First-principles data

[r2SCAN+U] (10-1) VMg5O6 surface [C2/m]: surface energy = 1.14 J/m^2
[r²SCAN] (10-10) Th2Zn17-type Al2Fe15Sm2 surface [R-3m]: surface energy = 1.95 J/m^2
[r²SCAN] (014) ordered TiGe0.25Si0.75 surface [P21/m]: surface energy = 1.47 J/m^2
[r²SCAN] (210) ScAgBa2O4 surface [P4/mmm]: surface energy = 0.94 J/m^2
[r²SCAN] (113) Pb3TlPd2 surface [Fmm2]: surface energy = 0.53 J/m^2
[r²SCAN] (40-41) Nb3ZrN4 surface [P-6m2]: surface energy = 2.52 J/m^2
[r²SCAN] Mg2SnSiN4 [I-42m], (102) surface: surface energy = 1.91 J/m^2
[r²SCAN] (001) AlSr2O3Br surface [P4/nmm]: surface energy = 0.04 J/m^2
[r2SCAN+rVV10] cherepanovite (RhAs), (001) surface plane: surface energy = 1.18 J/m^2
[r²SCAN] (100) Al4Tb surface [Imma]: surface energy = 1.22 J/m^2
[PBEsol] (110) Al5Co surface [I4/mcm], non-spin-polarized: surface energy = 1.32 J/m^2
[r²SCAN] (01-12) Hf8C5 surface [R-3m]: surface energy = 2.03 J/m^2